1. Na3HfV2S6 [C2/m]: r2SCAN electron effective mass 16.00 m0
2. Bi2Ti4O11 [C2/m]: r2SCAN electron effective mass 1.50 m0
3. NaTl2MnCl6 [I4/m]: r2SCAN+U+rVV10 electron effective mass 4.30 m0
4. Au3Sb2F18 [P21/c]: r2SCAN+rVV10 electron effective mass 17.00 m0
5. CsLiMo3O10 [Pnma]: r2SCAN electron effective mass 2.40 m0
6. FeAl2I8 [C2/m]: r2SCAN+U+rVV10 electron effective mass 42.00 m0
7. C5H8N4O4 [Cc]: r2SCAN+rVV10 electron effective mass 4.60 m0
8. C4H12F6N10Si [P-1]: r2SCAN+rVV10 electron effective mass 3.00 m0